compound & symmetry & case & method & remark & result \\
\hline
V$_{2}$TaSn & Cmcm, no. 63 & -0.75% biaxial strain in the (001) plane & rev-vdW-DF2 & - & density of states within about 0.2 eV of the Fermi level 0.879 states/eV per atom \\
In$_{2}$Ga$_{2}$N$_{3}$Sb & Amm2, no. 38 & - & r2SCAN+SOC & doubtful & density of states within about 0.2 eV of the Fermi level 0.139 states/eV per atom \\
CaFe2Al3 & P4/mmm & - & r2SCAN+SOC & - & density of states within about 0.2 eV of the Fermi level 0.519 states/eV per atom; largest spin moment on one atom 2.374 μB; largest orbital moment on one atom, in size 0.039 μB \\
TaNb3Mo4 & Pmmm & +1.6% uniaxial strain along [010] & optB88-vdW & - & density of states within about 0.2 eV of the Fermi level 0.634 states/eV per atom; energy relative to the unstrained cell 2.929 meV/atom; uniaxial stress, positive in tension 3.259 GPa \\
Nb6IrAl & Pm-3 & - & LDA & - & density of states within about 0.2 eV of the Fermi level 0.905 states/eV per atom \\
NbVW & I4mm & on the lattice of VCrW & SCAN+rVV10 & - & density of states within about 0.2 eV of the Fermi level 0.737 states/eV per atom; mean Fermi velocity 6.074 10⁵ m/s \\
CrB-type ScSi & Cmcm & - & PBEsol & - & density of states within about 0.2 eV of the Fermi level 0.523 states/eV per atom; mean Fermi velocity 4.280 10⁵ m/s \\
ReIn & P6/mmm, no. 191 & on the lattice of MnIn & r2SCAN & - & density of states within about 0.2 eV of the Fermi level 0.403 states/eV per atom \\
Ca$_{2}$AuCuP$_{2}$ & P$\bar{6}$m2, no. 187 & -1% biaxial strain in the (10-10) plane & PBEsol & - & density of states within about 0.2 eV of the Fermi level 0.219 states/eV per atom; energy relative to the unstrained cell 1.691 meV/atom; mean in-plane stress, positive in tension -1.458 GPa \\
BaCaLa$_{2}$Au & P4/mmm, no. 123 & - & optB88-vdW & - & density of states within about 0.2 eV of the Fermi level 1.389 states/eV per atom; shear modulus (Hill average) 16.29 GPa; Young's modulus (Hill average) 42.97 GPa; elastic constant C11 73.83 GPa; elastic constant C12 31.52 GPa; elastic constant C13 18.26 GPa \\
MnAlTe & F-43m & - & r2SCAN & not the ground state & density of states within about 0.2 eV of the Fermi level 0.597 states/eV per atom; mean Fermi velocity 3.691 10⁵ m/s; spin polarisation near the Fermi level -84.72 %; largest spin moment on one atom 4.267 μB \\
L21 MnFe$_{2}$Ge & - & - & r2SCAN & - & density of states within about 0.2 eV of the Fermi level 1.191 states/eV per atom; mean Fermi velocity 2.397 10⁵ m/s; spin polarisation near the Fermi level -41.97 %; largest spin moment on one atom 2.603 μB \\
PdAuIn & Imma, no. 74 & - & HSE06 & - & density of states within about 0.2 eV of the Fermi level 0.193 states/eV per atom; shear modulus (Hill average) 38.12 GPa; Young's modulus (Hill average) 101.4 GPa; Poisson's ratio (Hill average) 0.330; longitudinal speed of sound in a polycrystal 3.681 km/s; transverse speed of sound in a polycrystal 1.855 km/s \\
ordered PbGe$_{0.5}$Si$_{0.5}$ & P3m1, no. 156 & on the lattice of Sn2GeSi & OFR2 & - & density of states within about 0.2 eV of the Fermi level 0.285 states/eV per atom \\
ordered Zn$_{0.8}$Cd$_{0.2}$S$_{0.6}$Se$_{0.4}$ & I4mm, no. 107 & - & optB88-vdW & - & density of states within about 0.2 eV of the Fermi level 0.114 states/eV per atom \\
CrB-type VB & - & - & r2SCAN-L & - & density of states within about 0.2 eV of the Fermi level 0.302 states/eV per atom; mean Fermi velocity 3.899 10⁵ m/s \\
TiGaB & P-6m2 & -1% biaxial strain in the (0001) plane & OFR2 & - & density of states within about 0.2 eV of the Fermi level 0.155 states/eV per atom; mean Fermi velocity 3.013 10⁵ m/s; energy relative to the unstrained cell 3.915 meV/atom; mean in-plane stress, positive in tension -4.663 GPa \\
beta1-Cu$_{3}$Al & - & -1% uniaxial strain along [001] & LDA & - & density of states within about 0.2 eV of the Fermi level 0.255 states/eV per atom; mean Fermi velocity 12.19 10⁵ m/s \\
Mg$_{2}$Sc$_{6}$CO & Fm$\bar{3}$m, no. 225 & - & LDA & - & density of states within about 0.2 eV of the Fermi level 1.175 states/eV per atom \\
Sr$_{2}$AgIn$_{3}$ & Cm, no. 8 & - & LDA & - & density of states within about 0.2 eV of the Fermi level 0.519 states/eV per atom \\
Y6LuScO2 & Fm-3m & - & PBEsol & - & density of states within about 0.2 eV of the Fermi level 1.118 states/eV per atom \\
AlZr$_{3}$ & Pmm2, no. 25 & on the lattice of MgZr3 & MS1 & - & density of states within about 0.2 eV of the Fermi level 1.022 states/eV per atom; mean Fermi velocity 2.355 10⁵ m/s \\
ZrTe$_{2}$ & R$\bar{3}$m, no. 166 & +1% biaxial strain in the (0001) plane, other dimensions held & HSE06+D3(BJ) & - & density of states within about 0.2 eV of the Fermi level 0.185 states/eV per atom; mean Fermi velocity 5.458 10⁵ m/s; energy relative to the unstrained cell 1.583 meV/atom; mean in-plane stress, positive in tension 0.974 GPa \\
YGe2 & P6/mmm & on the lattice of YSi2 & PBEsol & - & density of states within about 0.2 eV of the Fermi level 0.535 states/eV per atom; mean Fermi velocity 7.113 10⁵ m/s \\
RuB2 & Pmmn & - & vdW-DF-cx & - & density of states within about 0.2 eV of the Fermi level 0.216 states/eV per atom \\
Ba$_{2}$TaO$_{4}$ & I4/mmm, no. 139 & at 6 GPa & PBEsol & - & density of states within about 0.2 eV of the Fermi level 0.278 states/eV per atom \\
BTe & Fmm2 & on the lattice of BSe & rev-vdW-DF2 & - & density of states within about 0.2 eV of the Fermi level 0.114 states/eV per atom \\
Sc2AuZnSi2 & P-6m2 & on the lattice of La2AuZnSi2 & HSE06 & - & density of states within about 0.2 eV of the Fermi level 0.462 states/eV per atom \\
SrRh2As2 & I4/mmm & +3.6% uniaxial strain along [001], other dimensions held & PBEsol & - & density of states within about 0.2 eV of the Fermi level 0.599 states/eV per atom; energy relative to the unstrained cell 6.567 meV/atom; uniaxial stress, positive in tension 2.949 GPa \\
TaWMoRh & P4mm, no. 99 & - & WC & - & density of states within about 0.2 eV of the Fermi level 0.929 states/eV per atom; mean Fermi velocity 3.385 10⁵ m/s \\
LaPd$_{2}$Au$_{4}$ & I4/mmm, no. 139 & - & HSE12 & - & density of states within about 0.2 eV of the Fermi level 0.325 states/eV per atom \\
LaInTe & P4/nmm & - & WC & - & density of states within about 0.2 eV of the Fermi level 0.866 states/eV per atom \\